(0001)-oriented β-Si$_{3}$N$_{4}$ with surface concentrations of 6.0 × 10¹⁴ NH$_{2}$/cm² and 6.0 × 10¹⁴ NH/cm², Cl atom (in a molecule with no bond to the surface; bonded to Cl; accepting an H bond from N) of intact adsorbed Cl2, coverage = 0.67/nm2 by r2SCAN ΔSCF on r2SCAN+rVV10 geometries (remark: its lab check passed, but had no case like this; less sure, as electrons probably drifted into a level that the hole pulls down; a charge-transfer final state, so the main line may lie higher) => BE(Cl 2p3/2) relative to E$_{vac}$ of the surface prior to adsorption (single-line experimental calibration) 203.59 eV
clean m-HfO$_{2}$($\bar{1}$11), Cl atom (in Cl3Si; bonded to Si, and to Hf of the surface; Cl-Si 2.15 Å, Cl-surface Hf 2.93 Å) of the adsorbed product of the step SiCl3* → SiCl2* + Cl* (earlier: Si2Cl6 dissociates at its bond to SiCl3; SiCl3 = trichlorosilyl), coverage = 0.76/nm2 by PBEsol ΔSCF on r2SCAN+rVV10 geometries (remark: its lab check passed, but had no case like this; the product may have lower forms) => BE(Cl 2p3/2) relative to E$_{vac}$ of the surface prior to adsorption (single-line experimental calibration) 204.23 eV
GaN(10-10), with one F on each top Ga and one H on each top N, Cl atom (in Cl4Hf; bonded to Hf; accepting an H bond from N; one of 3 alike) of reacted HfCl4 (turned into Cl4FHf (with F from the slab, on F and Ga)), coverage = 1.01/nm2 by r2SCAN ΔSCF on r2SCAN+rVV10 geometries (remark: its lab check passed, but had no case like this; other products may be lower) => BE(Cl 2p3/2) relative to E$_{vac}$ of the surface prior to adsorption (single-line experimental calibration) 204.26 eV
W(110) (clean surface), Cl atom (in Cl3Si; bonded to Si) of the adsorbed product of the step SiCl4 → SiCl3* + Cl*, coverage = 0.88/nm2 by PBEsol ΔSCF on r2SCAN+rVV10 geometries (remark: its lab check passed, but had no case like this; the product may have lower forms; a charge-transfer final state, so the main line may lie higher) => Cl 2p3/2 binding energy (referenced to the Fermi level, calibrated to one measured line) 199.04 eV
clean C54 TiSi$_{2}$(001) surface, Cl atom (bonded to Ti of the surface; one of 3 alike) of reacted PCl3 (split into P (on Si and Ti) and 3 × Cl (on Ti)), coverage = 0.64/nm2 by r2SCAN ΔSCF on r2SCAN+rVV10 geometries (remark: its lab check passed, but had no case like this; the thin slab distorts; the surface is metastable, as it has a lower form; other products may be lower) => Cl 2p3/2 binding energy (referenced to the Fermi level, calibrated to one measured line) 197.82 eV
AlN(10$\bar{1}$0) slab with each top Al terminated by a single NH$_{2}$ and each top N by a single H, Cl atom (bonded to Al; accepting 3 H bonds from N; one of 2 alike) of intact adsorbed AlCl3, coverage = 1.08/nm2 by PBEsol ΔSCF on r2SCAN+rVV10 geometries (remark: its lab check passed, but had no case like this) => BE(Cl 2p3/2) relative to E$_{vac}$ of the surface prior to adsorption (single-line experimental calibration) 202.22 eV
Ir(111)-(2×2) with 0.25 ML of O in fcc sites, Cl atom (in Cl2Ga; bonded to Ga) of reacted GaCl3 (split into Cl2Ga (on Ir) and Cl (on Ir)), coverage = 0.98/nm2 by RPBE ΔSCF on r2SCAN+rVV10 geometries (remark: its lab check passed, but had no case like this; other products may be lower) => Cl 2p3/2 binding energy (referenced to the Fermi level, calibrated to one measured line) 198.16 eV
distorted, bare (100) slab of cubic TaN, Cl atom (bonded to Mo, and to Ta of the surface; Cl-Mo 2.44 Å, Cl-surface Ta 2.41 Å; one of 2 alike) of intact adsorbed MoCl5, coverage = 0.65/nm2 by r2SCAN ΔSCF on r2SCAN+rVV10 geometries (remark: its lab check passed, but had no case like this; the thin slab distorts; the surface is metastable, as it has a lower form; may be in another magnetic state; the slab is probably too thin, so it may be 0.4 eV off) => Cl 2p3/2 binding energy (referenced to the Fermi level, calibrated to one measured line) 199.20 eV
α-cristobalite SiO$_{2}$(101) surface with 2.4 OSi(CH3)3 and 2.4 OH groups per nm², Cl atom (bonded to Nb; Cl-Nb 2.27 Å) of intact adsorbed NbCl5, coverage = 0.61/nm2 by PBEsol ΔSCF on r2SCAN+rVV10 geometries (remark: its lab check passed, but had no case like this; one of several forms of this termination) => BE(Cl 2p3/2) relative to E$_{vac}$ of the surface prior to adsorption (single-line experimental calibration) 204.51 eV
Pt(111) (clean surface), Cl atom (bonded to Hf) of intact adsorbed HfCl4, coverage = 0.94/nm2 by PBEsol ΔSCF on r2SCAN+rVV10 geometries (remark: its lab check passed, but had no case like this; a charge-transfer final state, so the main line may lie higher) => Cl 2p3/2 binding energy (referenced to the Fermi level, calibrated to one measured line) 198.08 eV
Mo(110) (clean surface), Cl atom (bonded to W, and to Mo of the surface; one of 2 alike) of intact adsorbed WCl5, coverage = 0.89/nm2 by PBEsol ΔSCF on r2SCAN+rVV10 geometries (remark: its lab check passed, but had no case like this; at best metastable, as a reacted form is lower) => Cl 2p3/2 binding energy (referenced to the Fermi level, calibrated to one measured line) 198.86 eV
Si(100)-(2×1), with one OH and one H on each dimer, and every OH on the same side of the row, Cl atom (bonded to Ga; one of 3 alike) of intact adsorbed GaCl3, coverage 0.85 per nm² by r2SCAN ΔSCF on r2SCAN+rVV10 geometries (remark: its lab check passed, but had no case like this; the surface is metastable, as it has a lower form) => BE(Cl 2p3/2) relative to E$_{vac}$ of the surface prior to adsorption (single-line experimental calibration) 203.57 eV